Computed values

With r²SCAN+rVV10, we obtain for I4/mmm Tb2O2Te(103) on Fm-3m CaF2(110), fit 2 a work of separation of 0.702 J m⁻², a smallest cross-interface atomic separation of 2.22 Å and an interface dipole of 1.80 eV.